ordered Hf0.5Zr0.5O2 in Pc, no. 7, Co_Hf, polar orthorhombic phase, Hf and Zr in alternate (001) planes, charge 0, spin 5/2, about C1 symmetry, nucleus: O with 1 Co at 1.96 Å and 2 Zr at 2.05 to 2.17 Å, 1.96 Å from the atom with the most spin | r2SCAN on HSE06 geometries (remark: a lower, rearranged state exists) | electric quadrupole interaction constant eQV_zz/h of O-17: -2.91 MHz | Voronoi spin population of the atom: 0.225 electrons
monoclinic HfO2 in P21/c, C on O's site next to Y on Hf's site, charge +2, spin 1/2, on the O site with 3 Hf at a mean 2.08 Å, about C1 symmetry, nucleus: O with 1 C at 1.41 Å and 3 Hf at 2.22 to 2.52 Å, 1.41 Å from the atom with the most spin | r2SCAN on HSE06 geometries | electric quadrupole interaction constant eQV_zz/h of O-17: -7.69 MHz | Voronoi spin population of the atom: 0.086 electrons
m-zirconium(IV) oxide, (N_O–Si_Zr) defect complex, charge +2, spin 1/2, on the O site with 3 Zr at a mean 2.09 Å, about C1 symmetry, nucleus: O with 3 Zr at 2.05 to 2.13 Å, 2.66 Å from the atom with the most spin | r2SCAN on HSE06 geometries | electric quadrupole interaction constant eQV_zz/h of O-17: -0.93 MHz | Voronoi spin population of the atom: 0.021 electrons
zircon (ZrSiO4), La_Zr, charge +1, spin 1, about C1 symmetry, nucleus: O with 1 Si at 1.66 Å and 2 Zr at 2.23 to 2.29 Å, 5.67 Å from the atom with the most spin | HSE06 (remark: the defect's images may have set the spin's place; the sign means little, as η is near 1) | electric quadrupole interaction constant eQV_zz/h of O-17: -4.50 MHz | quadrupolar asymmetry parameter ηQ: 0.96